Simulation summary

Q: What does r²SCAN give for S at the O position next to the F interstitial in α-quartz silicon dioxide in P3<sub>2</sub>21 (charge -1, atom: F with 1 Si at 1.68 Å, part of the defect)?
A: The ground-state Bader charge of F is -0.88 e.

Task: estimate the r2SCAN on r2SCAN+rVV10 geometries result for a surface F atom (bonded to Al; accepting an H bond from S; 0.3 Å above the adsorbate-free surface's top heavy atom) beside intact adsorbed H2S on am-Al<sub>2</sub>O<sub>3</sub> with a surface F concentration of 7.2 at./nm² (coverage 0.90 per nm²) (remark: one small patch, and a learned potential made the glass; the surface is metastable, as it has a lower form; a bond of the surface opens).
Answer: ground-state Bader charge of F -0.85 e and Bader charge on F in the core-hole state, including the charge of the hole -0.01 e